Simulation summary

When AgCuF3 [C2/c] is calculated with HSE06, the high-frequency dielectric constant ε_∞ is 2.79, the index of refraction (n) is 1.67, the birefringence Δn is 0.058, the below-gap reflectance is 0.063 and the electronic polarizability is 5.56 Å³ per formula unit.